First-principles data

Ba$_{2}$CuInS$_{4}$ (C2); DFT-r2SCAN; formation energy: -1.44 eV/atom
tantalum dinitride (TaN$_{2}$) (C2/m); DFT-r2SCAN; formation energy: -1.04 eV/atom
Sc$_{3}$Sn$_{4}$B (P$\bar{1}$); DFT-r2SCAN; formation energy: -0.50 eV/atom
AlTa$_{3}$N$_{6}$ (Cm); DFT-r2SCAN; formation energy: -1.23 eV/atom
BeCN2 (R-3m); DFT-r2SCAN; formation energy: -0.27 eV/atom
Mn$_{2}$F$_{5}$ (C2/c); r2SCAN+U+rVV10; formation energy: -2.81 eV/atom
Cs$_{9}$In$_{5}$Si$_{7}$O$_{26}$ (R3); r2SCANh; formation energy: -2.36 eV/atom
Sc$_{2}$WTe$_{5}$ (P6$_{3}$/mmc); r2SCAN+rVV10; formation energy: -0.78 eV/atom
TlOsO3 (R-3); DFT-r2SCAN; formation energy: -1.04 eV/atom
Mg$_{9}$CoPd$_{2}$Au$_{6}$ (P$\bar{3}$1m); DFT-r2SCAN; formation energy: -0.55 eV/atom
SrNi$_{4}$B$_{4}$ (P4$_{2}$/n); DFT-r2SCAN; formation energy: -0.28 eV/atom
Pt$_{3}$CTe (Pc); r2SCAN+rVV10; formation energy: -0.07 eV/atom
TiTaCr (C2); DFT-r2SCAN; formation energy: 0.05 eV/atom
L10 CoPt (P4/mmm); DFT-r2SCAN; formation energy: -0.14 eV/atom
CuAl$_{2}$SbO$_{6}$ (R3); r2SCAN+rVV10; formation energy: -2.21 eV/atom
CoGaNbO6 (P-1); r2SCAN+U; formation energy: -2.04 eV/atom
Cd$_{2}$CoO$_{4}$ (Fddd); DFT-HSE06; formation energy: -0.92 eV/atom
Ag$_{3}$GaSnO$_{5}$ (C2/m); r2SCAN+rVV10; formation energy: -1.15 eV/atom
CaCuMgVSe$_{4}$ (P2$_{1}$/m); DFT-r2SCAN; formation energy: -1.25 eV/atom
RbAgFeF6 (I-4m2); r2SCAN+U; formation energy: -2.31 eV/atom
Ru2IrO5 (Pm); DFT-r2SCAN; formation energy: -1.02 eV/atom
SrGa$_{4}$O$_{7}$ (C2/c); DFT-r2SCAN; formation energy: -2.30 eV/atom
SrYO$_{2}$ (P2$_{1}$/m); DFT-r2SCAN; formation energy: -3.11 eV/atom
Ti$_{2}$Ga$_{2}$N (R$\bar{3}$m); DFT-r2SCAN; formation energy: -1.03 eV/atom